* amorphous Al2O3 with 7.2 OH per nm², reaction B2H6 → B2H6* (in which its B-H bond parts), 1.11 nm² cell, gas at 10 Pa: transition-state theory on rev-vdW-DF2//r²SCAN+rVV10 (remark: this method missed its lab check on sticking probabilities; one patch of a glass that a learned potential made; other bonds change too; the slab has a lower form; with estimated vibrations) log10 of the reverse rate constant in s⁻¹ (250 °C) 4.8
* oxygen at the coincidence-lattice interface of copper (111) with the titanium-terminated (111) face of TiN, one solute atom per 0.66 nm², with TiN strained -2.4% and -2.4% to fit a 4:3 surface-cell match at 30° rotation: DFT (r2SCAN) (remark: not checked against measurements; an idealized interface, with no sites tried inside the TiN) segregation energy from an interstitial site in bulk Cu (negative if bound) (most stable site) -3.06 eV
* a-In–Ga–Zn–O with cation ratio In:Ga:Zn = 2:1:3, metal with a share of the trapped electrons at interstitial H (charge -1; with two electrons trapped on metals): DFT (r2SCAN) (remark: such values missed their lab check, which had only other elements; a learned potential made the glass; some sites may ionize in a larger cell; most sites include a lasting rearrangement of the glass; most sites are probably less stable than at charge +1) size of the quadrupole coupling C_Q of ¹¹⁵In (mean over 6 sites where that is In) 279 MHz, size of the quadrupole coupling C_Q of ¹¹⁵In (lowest of 6 sites where that is In) 160 MHz, size of the quadrupole coupling C_Q of ¹¹⁵In (highest of 6 sites where that is In) 379 MHz, scatter (1σ) of the size of the quadrupole coupling C_Q of ¹¹⁵In (over 6 sites where that is In) 79 MHz
* amorphous In-Ga-Zn oxide (In:Ga:Zn = 1:4:1), O atom (bonded to 2 Ga and 2 Zn; 3.01 Å from the defect) at an O vacancy (charge 0; the missing O was bonded to 3 Ga; nearest metals Ga at 1.5 Å, Ga at 1.7 Å, Ga at 2.3 Å, Ga at 3.1 Å and Zn at 3.1 Å): HSE06 on r²SCAN geometries (remark: such values missed their lab check; a learned potential made the glass) quadrupole coupling C_Q of ¹⁷O -3.33 MHz
* zinc-blende SiGe (F-43m), interstitial Mn, an ordered alloy, net spin 5 μB at charge +2 and 4 μB at charge +1: HSE06 + one-dimensional multiphonon theory (remark: the carrier changes its orbital on the way; from an extrapolated curve; other routes probably dominate; such values missed their lab check badly, and real capture can be far faster) direct multiphonon capture cross-section at 300 K (electron capture at charge +2) 2.1e-24 cm², direct multiphonon capture cross-section at 450 K (electron capture at charge +2) 6.9e-22 cm², direct multiphonon capture coefficient at 300 K (electron capture at charge +2) 4.3e-17 cm³/s
* Al$_3$Sc (Pm$\bar{3}$m), Al lattice sites left vacant at random, 2.9 defects per 100 lattice sites, i.e. 4% of the Al sublattice: DFT (PBEsol) density of states at the Fermi level 0.33 states/(eV atom)
* gas-phase DEA reaction GaCl$_2$(AsH$_3$) + e⁻ → GaCl(AsH$_3$)⁻ + Cl: ωB97M-V//ωB97X-D3(BJ) (remark: not checked against measurements) thermochemical threshold energy at 0 K 1.97 eV
* amorphous indium zinc oxide with an atomic In:Zn ratio of 1:5, H atom (neighbours Zn at 1.67 Å (which has 4 O), Zn at 1.73 Å (4 O); nearest O at 2.18 and 2.38 Å) with the most spin in its sphere at interstitial H (charge 0; as H on metal; nearest metals Zn at 1.7 Å, Zn at 1.7 Å, Zn at 2.6 Å, Zn at 2.8 Å and Zn at 2.9 Å): HSE06 on r²SCAN geometries (remark: a learned potential made the glass; this form is never the stable one in HSE06) isotropic ¹H hyperfine coupling 788 MHz, principal ¹H hyperfine value (smallest in size) 787 MHz, principal ¹H hyperfine value (middle in size) 788 MHz, principal ¹H hyperfine value (largest in size) 791 MHz